Calculated properties

With r2SCAN+rVV10 on r2SCAN geometries, we obtain for one impact of a neutral 25 eV He atom on pristine W(100) (incident along the normal, on a line that passes 1.46 Å from W at the top and 1.59 Å from W at the top, slab at 0 K, at the moment of the greatest force on the projectile) (remark: not checked against measurements; one trajectory, not a mean) a potential energy (relative to the slab at rest and the projectile far away) of 21.15 eV.